| formula | space group | case | theory | remark | result |
|---|---|---|---|---|---|
| zinc-blende GaAs | F-43m | interstitial Si | DD-RSH-CAM | the guest may have taken a host atom's site | distance from the Si atom to its nearest neighbour, As (charge 0) 2.34 Å |
| ordered In0.75Al0.25As | P-43m, no. 215 | Si_In, atomically ordered alloy | DFT-HSE06 | - | distance from the Si atom to its nearest neighbour, As (charge +1) 2.40 Å; displacement of the Si atom from the lattice site (charge +1) 0.01 Å |